DFT results

PET-MAD-S 1.6 (machine-learned potential) predicts that tetragonal Pd5Ti3 (space group P4/mmm, #123) (biaxial ε∥ = +1.6%, (110) plane) (remark: without LO-TO splitting) has a highest optical phonon frequency at Γ of 228 cm⁻¹. r2SCAN+D3(BJ) gives PSI (space group C2/m) a D_calc of 4.047 g/cc, a ⟨dNN⟩ of 2.365 Å, an a of 12.86 Å, a length of lattice vector b of 3.739 Å, a c of 8.536 Å and an angle β between the conventional lattice vectors a and c of 130.6 °. r2SCAN gives orthorhombic Mg2Sr2SeS3 (space group Pmm2, #25) an atomic volume of 24.1 A^3/atom. PET-OMAD-S (machine-learned potential) predicts that hexagonal Hg2Ca2SiGe (space group P-6m2, #187) has a formation energy from the elements of -0.48 eV atom⁻¹. PBEsol predicts that Mg3ZnSi2O8 (space group Cm) has an atomic volume of 8.8 A^3/atom. SevenNet-l3i5 (machine-learned potential) predicts that tetragonal InHg2CuSe4 (space group I-4, #82) has a Hill shear modulus of 16.02 GPa, a polycrystalline Young's modulus (Hill) of 43.23 GPa, a C11 of 61.69 GPa, a C12 of 41.72 GPa, a C13 of 40.95 GPa and a C33 of 59.43 GPa. PET-OMat-S (machine-learned potential) gives tetragonal Sn2CdZnSb4 (space group I-4, #82) an atomic volume of 34.5 A^3/atom. PET-OMat-S (machine-learned potential) predicts that NaAg2AlCl6 (space group R3) has a Hill shear modulus of 9.03 GPa, a polycrystalline Young's modulus (Hill) of 24.50 GPa, a C11 of 46.94 GPa, a C12 of 27.67 GPa, a C13 of 18.17 GPa and a C33 of 38.49 GPa.